rocksalt yttrium nitride (Fm-3m) by DFT (r2SCAN) -> Y 4d orbital occupancy per atom 1.4, Y 4d-band center vs. VBM (occupied states) -1.95 eV, N 2p orbital occupancy per atom 4.2, N 2p-band center vs. VBM (occupied states) -1.77 eV